First-principles data

Task: estimate the r2SCAN+rVV10 result for In5Se in P321 (no spin).
Answer: volume 27.3 Å³/atom

Q: What does r2SCAN+DMFT at 600 K with a fixed double counting, paramagnetic give for TiTaMn2Ge2 in P-62m (double counting: fixed, bands: r2scan, kelvin: 600)?
A: The paramagnet's gap by DMFT is 0.0 eV, the paramagnet's largest lasting local moment along one axis by DMFT is 1.09 μB and the largest instantaneous local moment along one axis by DMFT is 2.26 μB.

Q: What does DFT (r2SCAN) give for Fe7Co8In in Pm-3m?
A: The calculated band gap is 0.00 eV.

Q: What does DFT (r2SCAN) give for TaO2 (tantalum dioxide) in P21/c?
A: The magnetic moment is 0.00 μB/atom.

Q: What does r2SCAN+U+rVV10 give for CoO(CO2)F in P-1?
A: The formation energy is -1.40 eV/atom.

Task: estimate the r2SCAN+rVV10 result for the (1 1 0) surface of beta-boron oxide.
Answer: surface energy 0.84 J/m2
When B2O3 (phase not stated) is measured, the mean surface energy is 0.096 J/m² (solid).

Task: estimate the DFT (r2SCAN) result for Co4As11Te in Cm.
Answer: largest atomic moment 0.28 μB, magnetisation 0.04 T, size of the spin polarisation at Fermi level 89 % and lead of parallel spins over the best other order 7 meV per magnetic atom

Task: estimate the DFT-PBEsol result for CuV2S4 in F-43m (remark: the magnetic order is undecided).
Answer: magnetic moment 0.00 μB/atom

Q: What does DFT (r2SCAN) give for Sr4ScTaO8 in Cmmm?
A: The volume is 14.7 Å³/atom.

Q: What does DFT (r2SCAN) give for B5C2 in P21/c?
A: The bulk modulus is 265 GPa.

Task: estimate the DFT (r2SCAN) result for Ta3B in P-3m1.
Answer: density 14.76 g/cm³, energy above competing phases 265 meV/atom, cohesive energy 7.72 eV/atom and states at Fermi level 0.76 per eV per atom

Q: What does DFT (r2SCAN) give for Ag2OF in Pmma?
A: The formation energy is -0.61 eV/atom.